formula  symmetry  method  result
hexagonal Hf4AlGeN2  P-6m2, no. 187  r²SCAN  Im ε_inter at ħω = 3 eV 15; Im ε_inter at ħω = 5 eV 6.4
cubic La3GaBr3  Pm-3m, no. 221  r2SCAN+rVV10  Im ε_inter at ħω = 0.5 eV 15; Im ε_inter at ħω = 0.75 eV 14; Im ε_inter at ħω = 1 eV 12; Im ε_inter at ħω = 1.25 eV 16; Im ε_inter at ħω = 1.5 eV 12; Im ε_inter at ħω = 2 eV 7.4
Pd3Ag4  Immm  r²SCAN  Im ε_inter at ħω = 3 eV 9.9; Im ε_inter at ħω = 5 eV 4.4
orthorhombic Ir4AgB3  Pmmm, no. 47  r²SCAN  Im ε_inter at ħω = 3 eV 15; Im ε_inter at ħω = 5 eV 9.4
tetragonal Au4In3Sn  I4/mmm, no. 139  r²SCAN  Im ε_inter at ħω = 0.5 eV 69; Im ε_inter at ħω = 0.75 eV 44; Im ε_inter at ħω = 1 eV 24; Im ε_inter at ħω = 1.25 eV 23; Im ε_inter at ħω = 1.5 eV 29; Im ε_inter at ħω = 2 eV 20
orthorhombic Ac2Al3Si  Pmm2, no. 25  r²SCAN  Im ε_inter at ħω = 0.5 eV 17; Im ε_inter at ħω = 0.75 eV 9.4; Im ε_inter at ħω = 1 eV 18; Im ε_inter at ħω = 1.25 eV 29; Im ε_inter at ħω = 1.5 eV 31; Im ε_inter at ħω = 2 eV 18
HfAuZn2  Cmcm  r²SCAN  Im ε_inter at ħω = 3 eV 14; Im ε_inter at ħω = 5 eV 10
hexagonal Zr3Ti3Ge2Si  P-62m, no. 189  r²SCAN  Im ε_inter at ħω = 0.5 eV 46; Im ε_inter at ħω = 0.75 eV 34; Im ε_inter at ħω = 1 eV 29; Im ε_inter at ħω = 1.25 eV 29; Im ε_inter at ħω = 1.5 eV 39; Im ε_inter at ħω = 2 eV 18
tetragonal La2Rh3IrP4  P-4m2, no. 115  r²SCAN  Im ε_inter at ħω = 3 eV 12; Im ε_inter at ħω = 5 eV 9.9
orthorhombic Sc5Sb4Se  Immm, no. 71  r²SCAN  Im ε_inter at ħω = 3 eV 13; Im ε_inter at ħω = 5 eV 7.0
orthorhombic TaMoRhPt  Pmmm, no. 47  r²SCAN  Im ε_inter at ħω = 3 eV 21; Im ε_inter at ħω = 5 eV 14
rhombohedral Ba3Pd7Cu2  R-3m, no. 166  r²SCAN  Im ε_inter at ħω = 3 eV 12; Im ε_inter at ħω = 5 eV 6.5
Ac2AuO2  I4/mmm  r²SCAN  Im ε_inter at ħω = 0.5 eV 2.8; Im ε_inter at ħω = 0.75 eV 2.3; Im ε_inter at ħω = 1 eV 1.9; Im ε_inter at ħω = 1.25 eV 1.7; Im ε_inter at ħω = 1.5 eV 1.0; Im ε_inter at ħω = 2 eV 0.11
tetragonal SrPt2InSi  P4/nmm, no. 129  r²SCAN  Im ε_inter at ħω = 0.5 eV 81; Im ε_inter at ħω = 0.75 eV 45; Im ε_inter at ħω = 1 eV 35; Im ε_inter at ħω = 1.25 eV 19; Im ε_inter at ħω = 1.5 eV 16; Im ε_inter at ħω = 2 eV 11
hexagonal Ca2Ni3Ge  P63/mmc, no. 194  r²SCAN  Im ε_inter at ħω = 0.5 eV 57; Im ε_inter at ħω = 0.75 eV 49; Im ε_inter at ħω = 1 eV 37; Im ε_inter at ħω = 1.25 eV 24; Im ε_inter at ħω = 1.5 eV 22; Im ε_inter at ħω = 2 eV 13
cubic BaPbO3  Pm-3m, no. 221  r²SCAN  Im ε_inter at ħω = 0.5 eV 0.36; Im ε_inter at ħω = 0.75 eV 2.2; Im ε_inter at ħω = 1 eV 2.5; Im ε_inter at ħω = 1.25 eV 2.2; Im ε_inter at ħω = 1.5 eV 1.9; Im ε_inter at ħω = 2 eV 1.9
hexagonal Nb2Ni3Ge  P63/mmc, no. 194  r²SCAN  Im ε_inter at ħω = 3 eV 16; Im ε_inter at ħω = 5 eV 8.7
tetragonal CaAg2Ge2  I4/mmm, no. 139  r²SCAN  Im ε_inter at ħω = 3 eV 9.7; Im ε_inter at ħω = 5 eV 7.5
hexagonal Ta4Rh3  P6/mmm, no. 191  r²SCAN  Im ε_inter at ħω = 0.5 eV 97; Im ε_inter at ħω = 0.75 eV 62; Im ε_inter at ħω = 1 eV 51; Im ε_inter at ħω = 1.25 eV 43; Im ε_inter at ħω = 1.5 eV 36; Im ε_inter at ħω = 2 eV 34
orthorhombic Y6Zn2Sb  Immm, no. 71  r²SCAN  Im ε_inter at ħω = 3 eV 9.5; Im ε_inter at ħω = 5 eV 6.2
rhombohedral Ca2Ir3Sn  R-3m, no. 166  r²SCAN  Im ε_inter at ħω = 0.5 eV 85; Im ε_inter at ħω = 0.75 eV 76; Im ε_inter at ħω = 1 eV 45; Im ε_inter at ħω = 1.25 eV 50; Im ε_inter at ħω = 1.5 eV 34; Im ε_inter at ħω = 2 eV 18
antiperovskite Fe3SnN  Pm-3m, no. 221  r²SCAN  Im ε_inter at ħω = 0.5 eV 52; Im ε_inter at ħω = 0.75 eV 35; Im ε_inter at ħω = 1 eV 29; Im ε_inter at ħω = 1.25 eV 26; Im ε_inter at ħω = 1.5 eV 31; Im ε_inter at ħω = 2 eV 19
tetragonal SnP  -  r²SCAN  Im ε_inter at ħω = 0.5 eV 0.00; Im ε_inter at ħω = 0.75 eV 0.00; Im ε_inter at ħω = 1 eV 0.00; Im ε_inter at ħω = 1.25 eV 0.18; Im ε_inter at ħω = 1.5 eV 1.5; Im ε_inter at ħω = 2 eV 13
cubic AgSn2Se4  Fd-3m, no. 227  r2SCAN+rVV10  Im ε_inter at ħω = 0.5 eV 0.50; Im ε_inter at ħω = 0.75 eV 0.00; Im ε_inter at ħω = 1 eV 0.00; Im ε_inter at ħω = 1.25 eV 0.36; Im ε_inter at ħω = 1.5 eV 3.0; Im ε_inter at ħω = 2 eV 3.5
orthorhombic In5GaSn  Imma, no. 74  r²SCAN  Im ε_inter at ħω = 3 eV 5.3; Im ε_inter at ħω = 5 eV 1.2
orthorhombic Y3PdCu2  Cmmm, no. 65  r²SCAN  Im ε_inter at ħω = 3 eV 5.9; Im ε_inter at ħω = 5 eV 9.9
hexagonal Ba4SrAl5Sn  P-6m2, no. 187  r²SCAN  Im ε_inter at ħω = 3 eV 15; Im ε_inter at ħω = 5 eV 4.4
tetragonal La2Pd4Al3Si  P-4m2, no. 115  r²SCAN  Im ε_inter at ħω = 3 eV 6.0; Im ε_inter at ħω = 5 eV 6.6
Ca2Zn3Ga4Si  P-4m2  r²SCAN  Im ε_inter at ħω = 3 eV 22; Im ε_inter at ħω = 5 eV 6.1
tetragonal HfNi2Pd  P4/mmm, no. 123  r²SCAN  Im ε_inter at ħω = 0.5 eV 0.85; Im ε_inter at ħω = 0.75 eV 4.4; Im ε_inter at ħω = 1 eV 11; Im ε_inter at ħω = 1.25 eV 17; Im ε_inter at ħω = 1.5 eV 31; Im ε_inter at ħω = 2 eV 43
hexagonal Ca5In3  P-62m, no. 189  r²SCAN  Im ε_inter at ħω = 0.5 eV 45; Im ε_inter at ħω = 0.75 eV 53; Im ε_inter at ħω = 1 eV 38; Im ε_inter at ħω = 1.25 eV 22; Im ε_inter at ħω = 1.5 eV 19; Im ε_inter at ħω = 2 eV 9.3
hexagonal Mg2PtSi  P63/mmc, no. 194  r²SCAN  Im ε_inter at ħω = 3 eV 10; Im ε_inter at ħω = 5 eV 8.8